Calculations on one He atom in vitreous HfO2 (deepest energy well in a single cell, centered 2.31 Å from the closest atom of the undisturbed matrix, with a closest contact of 2.39 Å between He and O) with PBE0-D3(BJ) on r2SCAN+rVV10 geometries (remark: not checked against measurements; a learned potential made the glass) yield an incorporation energy relative to the isolated gas species (negative if bound) of 0.21 eV.

With RPBE//rev-vdW-DF2, we obtain for the reaction Mo(NO)* → Mo* + NO* on Mo(111) (remark: this method puts whole depositions too far uphill) a reaction energy at infinite separation of the adsorbed species of -0.04 eV.

With rev-vdW-DF2, we obtain for Ru_6 cluster on 1L-MoS2 (not reacted with the substrate) (remark: the same calculation in r2SCAN+rVV10 missed its lab check; its magnetic state differs between methods; the flat form isn't level) an energy of the heaped or upright form less the flat-lying form of -1.39 eV.

With RPBE//rev-vdW-DF2, we obtain for SiHF3* dissociation to SiHF2* + F* at the (0001) surface of ruthenium (remark: not checked against measurements) a reaction energy at infinite separation of the adsorbed species of -0.26 eV.

With DFT-r2SCAN, we obtain for a freestanding [100]-oriented nanowire, 0.59 nm in diameter, of RhSi (P213, cubic) (10 atoms/cell, cell formula Rh5Si5, 300 K, I ∥ wire axis) (remark: not checked against measurements; partly reconstructed from the ideal cut) a G_ball of 1.00 G₀, a ballistic conductance per unit area of 0.283 ×10¹⁵ S/m², a ratio of ballistic conductance per cross-sectional area to that of the bulk of 2.95 and a bulk-normalized conductivity (CRTA, same τ as bulk) of 6.45.

With transition-state theory on r2SCAN+rVV10, we obtain for (2,4-dimethylpentadienyl)(ethylcyclopentadienyl)ruthenium adsorbed on a full inhibitor layer of trimethoxy(propyl)silane (bound by Si(nPr)(OMe)3 + H* → SiC5H13O2* + CH4O; 2.8 per nm²), less one molecule per cell, on OH-terminated amorphous SiO2 (4.1 OH nm⁻²) (lateral cell area: 1.45 nm²) (remark: not checked against measurements; one patch of a glass that a learned potential made; the slab has a lower form; with estimated vibrations) an Arrhenius activation energy of molecular desorption at 250 °C of 0.81 eV, a lg(A/s⁻¹) for desorption of the undissociated molecule, T = 250 °C of 18.9, a log10 of the molecular desorption rate constant in s⁻¹ at 150 °C of 9.2, a log10 of the molecular desorption rate constant in s⁻¹ at 250 °C of 11.1 and a log10 of the molecular desorption rate constant in s⁻¹ at 350 °C of 12.3.

Calculations on a surface Ru atom (bonded to H, 6 Al and 4 Ru, and to Cl of the adsorbate; 0.1 Å above the adsorbate-free surface's top heavy atom) beside reacted HCl (split into Cl (on Al and Ru) and H (on Ru)) on bare, unpassivated (110) RuAl (coverage = 1.00/nm2) with PBEsol ΔSCF on r2SCAN+rVV10 geometries (remark: its lab check passed, but had no case like this; other products may be lower) yield a ruthenium 3d5/2 core-electron binding energy shift (ΔCEBE) from the same level in the substrate of 0.12 eV.

Calculations on gaseous InCl2(OEt) (name: dichloro(ethoxo)indium) with ωB97M-V//ωB97X-D3(BJ) (remark: not checked against measurements; the ion is at best metastable) yield an adiabatic ionization energy of 9.33 eV.

With LDA on r2SCAN+rVV10 geometries, we obtain for a wurtzite-structured GaN(0001) thin film with zirconium (0001) top and bottom electrodes shorted together (8 cation planes thick, hcp Zr strained to fit the film, single domain) (remark: the same calculation in HSE06 missed its lab check; an electrode reconstructed; an interface reacted; in GaN, electron barriers came out too high and hole barriers too low) an electron Schottky barrier height with polarization pointing away from the interface of 0.37 eV, an EC − EF at the interface that the polarisation points towards of 1.54 eV, a hole barrier height for polarization directed away from the interface of 1.57 eV and a hole Schottky barrier height with polarization pointing toward the interface of 0.40 eV.

With DD-RSH-CAM, we obtain for substitutional La on the Pb site in O6Pb2TiZr (R3m, rhombohedral) (site 3a, first coordination shell 9 × O, average site–O distance 2.77 Å) a shortest La–O separation, defect charge +1 of 2.48 Å, a La off-site displacement, q = +1 of 0.12 Å, a shortest La–O separation, defect charge 0 of 2.47 Å and a La off-site displacement, q = 0 of 0.14 Å.

Calculations on SiI3N(CH3)2 adsorbed on the Si-terminated C54 TiSi2(111) surface with r2SCAN+rVV10//rev-vdW-DF2 (remark: the same calculation in rev-vdW-DF2 missed its lab check) yield an adsorption energy E_ads (negative = bound) of -0.89 eV and an E_f vs. CH4(g), NH3(g), SiH4(g), HI(g) and H2(g) of -1.42 eV.

Calculations on gaseous ZnMeF (name: fluoro(methyl)zinc) with B2GP-PLYP-D3(BJ)//ωB97X-D3(BJ) yield a VIE of 11.38 eV.

With r2SCAN+rVV10, we obtain for wz-AlN with a cation-site Gd concentration of 16.7% ((0001) film, -1% epitaxial strain, one Al40Gd8N48 SQS supercell, single-domain state) (remark: not checked against measurements) a stress-form piezoelectric constant (e33) of 1.39 C m⁻², a stress-form piezoelectric constant (e31) of -0.72 C m⁻², a stress-form piezoelectric constant (e15) of -0.49 C m⁻² and an e31,eff of a substrate-clamped thin film of -1.24 C m⁻².

With harmonic transition-state theory on r2SCAN+rVV10//rev-vdW-DF2, we obtain for C2H2* → 2 CH* on the Ru/Si-terminated (110) surface of CsCl-type RuSi (remark: the same calculation in rev-vdW-DF2 missed its lab check on barriers) a log₁₀ of the forward rate constant kf (s⁻¹) at 200 °C of 0.2, a log₁₀ of the forward rate constant kf (s⁻¹) at 300 °C of 2.5, a log₁₀ of the forward rate constant kf (s⁻¹) at 400 °C of 4.1, a base-10 logarithm of the per-site reverse rate constant in s⁻¹ at 300 °C and unit coverages of 6.5 and a log10 of the reactive sticking coefficient at 300 °C of 0.0.

Calculations on Ni(111) (FM state) with Cu on one Ni site 2.0 Å deep with rev-vdW-DF2 yield a Cu height above the topmost atoms of the clean surface of -2.00 Å, a Cu displacement from the ideal lattice site of 0.01 Å, a distance between Cu and the closest Ni atom of 2.47 Å, a net Bader charge of Cu of 0.06 e, a change in the slab's magnetic moment of -1.0 μB and a maximum relaxation distance of any host atom of 0.02 Å.

Calculations on an O atom (bonded to 1 In, 1 Ga and 1 Zn; to 1 In, 1 Ga and 2 Zn without the defect; 3.20 Å from the defect) at interstitial H (charge -1; as a hydroxyl; nearest metals In at 2.5 Å, Zn at 2.6 Å, In at 2.8 Å, Zn at 2.8 Å and Zn at 2.8 Å) in low-density a-InGaZnO4 model with ρ = 4.75 g·cm⁻³ with DFT-r2SCAN (remark: such values missed their lab check; a learned potential made the glass; metals trap two of the electrons, and in HSE06 such forms are almost never as stable as charge +1; includes a lasting rearrangement of the glass; the sign means little, as η is near 1) yield an electric quadrupole coupling constant C_Q of the O-17 nucleus of -4.93 MHz and a quadrupolar asymmetry parameter ηQ of 0.98.